DFT results

With hybrid DFT (HSE06), we obtain for a (001) thin film of NbTaSc2Ge2 (about 15 Å thick) a near-Fermi-level density of states (DOS, window half-width ≈ 0.2 eV) of 0.699 states/eV per atom.
Calculations on a (110) thin film of Al2AuSc3 (about 10 Å thick, with Zn for the outermost Al) with DFT-PBEsol yield a near-Fermi-level density of states (DOS, window half-width ≈ 0.2 eV) of 0.917 states/eV per atom.
With DFT-PBEsol, we obtain for a (10-10) thin film of Cd2Sm (about 9 Å thick, with Ag for the outermost Cd) a near-Fermi-level density of states (DOS, window half-width ≈ 0.2 eV) of 3.530 states/eV per atom, a spin polarisation of the electronic states near the Fermi level of 83.87 % and a highest spin magnetic moment among all atomic sites of 5.640 μB.
Calculations on the (100) face of orthorhombic ZrSbSe (Immm) (9.4 Å film) with DFT-PBEsol yield a near-Fermi-level density of states (DOS, window half-width ≈ 0.2 eV) of 0.189 states/eV per atom.
Calculations on Mg3ZnAl (C2/m) with DFT-PBEsol yield a near-Fermi-level density of states (DOS, window half-width ≈ 0.2 eV) of 0.328 states/eV per atom.
Calculations on the (100) face of monoclinic GaInAuCa (C2/m) (10.4 Å film) with DFT (r2SCAN) (remark: doubtful) yield a near-Fermi-level density of states (DOS, window half-width ≈ 0.2 eV) of 0.364 states/eV per atom.
With r²SCAN+SOC, we obtain for tetragonal AgCa2 (I4/mmm) a near-Fermi-level density of states (DOS, window half-width ≈ 0.2 eV) of 0.843 states/eV per atom and a mean Fermi speed of 4.485 10⁵ m/s.
Calculations on the (001) surface of Hf2TiN2 (C2/m) (5.6 Å film) with DFT (r2SCAN) yield a near-Fermi-level density of states (DOS, window half-width ≈ 0.2 eV) of 0.681 states/eV per atom.
Calculations on the (10-10) surface of Zr2NiP2 (P63/mmc) (13.0 Å film) with hybrid DFT (HSE06) yield a near-Fermi-level density of states (DOS, window half-width ≈ 0.2 eV) of 0.250 states/eV per atom.
Calculations on the (001) face of orthorhombic SnPt4 (Imma) (7.3 Å film) with DFT-PBEsol yield a near-Fermi-level density of states (DOS, window half-width ≈ 0.2 eV) of 0.993 states/eV per atom.
Calculations on the (110) surface of Ni2AgAl3 (P4/mmm) (10.2 Å film) with r²SCAN+rVV10 (remark: doubtful) yield a near-Fermi-level density of states (DOS, window half-width ≈ 0.2 eV) of 0.405 states/eV per atom.
With DFT (r2SCAN), we obtain for the (110) face of tetragonal ordered Hf0.5Zr2.5In2 (P4/mmm) (6.6 Å film) a near-Fermi-level density of states (DOS, window half-width ≈ 0.2 eV) of 1.119 states/eV per atom.
With HSEsol, we obtain for orthorhombic Ga4Cu2YCa (Amm2) a near-Fermi-level density of states (DOS, window half-width ≈ 0.2 eV) of 0.225 states/eV per atom.
With DFT-PBEsol, we obtain for a (111) thin film of V (about 8 Å thick, with Ti for the outermost V) a near-Fermi-level density of states (DOS, window half-width ≈ 0.2 eV) of 1.521 states/eV per atom, a spin polarisation of the electronic states near the Fermi level of 18.10 % and a highest spin magnetic moment among all atomic sites of 0.437 μB.
Calculations on the (100) face of monoclinic Ag2Pt (P2/m) (13.9 Å film) with DFT-PBEsol yield a near-Fermi-level density of states (DOS, window half-width ≈ 0.2 eV) of 0.423 states/eV per atom.
With DFT-PBEsol, we obtain for the (110) surface of TaIr (P4/mmm) (4.0 Å film) a near-Fermi-level density of states (DOS, window half-width ≈ 0.2 eV) of 1.107 states/eV per atom.